Simulation summary

Within r2SCAN+rVV10, adsorbed methanol (MeOH) on the bare (110) facet of RuO₂ (molecularly adsorbed at 0.85 per nm²) (remark: the slab's magnetism is unchecked; the slab's magnetism is probably much exaggerated) is found to have a minimum O-Ru distance between adsorbate O and surface Ru of 2.14 Å, a shortest H···acceptor distance in an O-H···O hydrogen bond from the adsorbate of 1.78 Å, a maximum change in O–H bond length upon adsorption of 0.035 Å, a maximum change in C–O bond length upon adsorption of 0.018 Å and a maximum change in C–H bond length upon adsorption of -0.008 Å.
Within rev-vdW-DF2, COOH(ads) on CO-precovered Ru(0001) with a CO areal density of 9.8 × 10^14 cm⁻² (surface cell area 1.02 nm²) is found to have a nearest surface Ru distance from adsorbate O of 2.13 Å, a nearest surface Ru distance from adsorbate C of 2.09 Å, a longest O–C bond in the adsorbed species of 1.33 Å and an oxygen–hydrogen bond length in the adsorbate of 0.99 Å.